bare Ru(0001), reaction Ta(NMe2)5 → Ta(NMe2)4* + NMe2* (Ta(NMe2)5 = pentakis(dimethylamido)tantalum), 1.01 nm² cell by optB88-vdW//r²SCAN+rVV10 (remark: not checked against measurements) => reaction energy before product desorption, relative to the separated reactants -2.53 eV
surface reaction CHC(C)O_ads → CCO_ads + CH_ads on Rh(211) with an O precoverage of 16.9 × 10¹⁴ atoms/cm², A = 1.07 nm² by RPBE//rev-vdW-DF2 (remark: not checked against measurements; the surface itself rearranges; the layer rearranges into a higher form than its reference, and a lower one may exist; an adsorbed state may be short-lived; the layer rearranges into a lower form than its reference; the layer has a lower arrangement that the search missed; may include a further rebuilding of the surface; the layer is metastable) => energy of reaction with all species adsorbed separately -0.60 eV
pristine Mo(110), reaction Hf(NMe2)4 → C8H23HfN4* + H* (by C-H scission; Hf(NMe2)4 = tetrakis(dimethylamido)hafnium) at a full inhibitor layer of ethanol (bound by EtOH → C2H5O* + ½ H2; 5.9 per nm²), supercell area of 1.54 nm² by rev-vdW-DF2//r²SCAN+rVV10 (remark: not checked against measurements) => reaction energy before product desorption, relative to the separated reactants 0.47 eV
pristine W(110), reaction Mo(MeCp)(CO)2(NO) → O* + C8H7MoNO2* (Mo(MeCp)(CO)2(NO) = dicarbonyl(methylcyclopentadienyl)(nitrosyl)molybdenum) at a full inhibitor layer of acetic acid (bound by AcOH → C2H3O2* + ½ H2; 7.4 per nm²), less one molecule per cell,, supercell area of 1.48 nm² by r²SCAN+rVV10 (remark: not checked against measurements; a product has no bond to the surface, and might desorb; its electronic state is in doubt) => reaction energy before product desorption, relative to the separated reactants -1.36 eV
a-SiO2 slab with 4.1 surface OH per nm², reaction C4H10O3P* + H* → C4H10 + HO3P* at a full inhibitor layer of butylphosphonic acid (bound by BuPO3H2 + OH* → PC4H10O3* + H2O; 3.4 per nm²), supercell area of 1.45 nm² by rev-vdW-DF2//r²SCAN+rVV10 (remark: r2SCAN+rVV10 missed its lab check on layers' densities and losses; one patch of a glass that a learned potential made; other bonds change too; the slab has a lower form) => E_rxn, adsorbed final state 2.34 eV, ΔEr (gaseous product desorbed) 2.79 eV, energy cost of desorbing the volatile by-product 0.45 eV
decomposition of surface-bound CH2C(CH2)OH to surface-bound CH2C(CH2)O and hydrogen adatom on Ir(111) by r²SCAN+rVV10//rev-vdW-DF2 (remark: not checked against measurements) => energy of reaction with all species adsorbed separately -0.53 eV
amorphous Si4O5N2, reaction Si-N + NH3 → Si-NH2 + H-N of one molecule with one Si-N bond, at one 1.71 Å bond picked as typical, with the attacked Si bonded to 1 O and 3 N, and the leaving N to 3 Si at angles of 113° and 119° to the bond by r²SCAN on r²SCAN+rVV10 geometries (remark: the same calculation in r2SCAN+rVV10 missed its lab check on reaction energies; a learned potential made the glass; the attacked bond doesn't fully break) => reaction energy relative to the gas-phase molecule and the pristine glass (negative = exothermic) 1.96 eV
a-Si3N4 slab terminated by NH2 (4.3 nm⁻²) and NH (4.3 nm⁻²), reaction N-H* + Ru(EtCp)2 → N-Ru(EtCp)* + EtCpH (Ru(EtCp)2 = bis(ethylcyclopentadienyl)ruthenium) at a full inhibitor layer of butanoic acid (bound by nPrCOOH + NH2* → C4H7O2* + NH3; 4.3 per nm²), less one molecule per cell,, supercell area of 1.16 nm² by r²SCAN+rVV10 (remark: not checked against measurements; its edge-sharing tetrahedra may be unusually reactive; one patch of a glass that a learned potential made; the separated products may be too high; the slab has a lower form) => net reaction energy with reactants and products at infinite separation 2.37 eV
dissociation of adsorbed CH2NH into adsorbed CH2 and NH on Ni/Si-terminated NiSi(010) (lattice parameters b < a < c) by RPBE//rev-vdW-DF2 (remark: not checked against measurements) => energy of reaction with all species adsorbed separately -0.52 eV
bond cleavage in Mo(NH3)F6* yielding Mo(NH3)F5* and F* on the Mo/N-terminated (001) facet of β-phase Mo2N by r²SCAN+rVV10//rev-vdW-DF2 (remark: this method puts whole depositions too far uphill; may include the slab's own magnetism) => energy of reaction with all species adsorbed separately -0.37 eV
SiF* ⟶ F* + Si* dissociation on the Si-terminated (110) facet of Mo3Si by rev-vdW-DF2 (remark: not checked against measurements) => energy of reaction with all species adsorbed separately -0.08 eV
dissociation of adsorbed TiI3 into TiI2* and I* on Si-terminated C54 TiSi2(111) by rev-vdW-DF2 (remark: this method puts whole depositions too far uphill) => energy of reaction with all species adsorbed separately 0.09 eV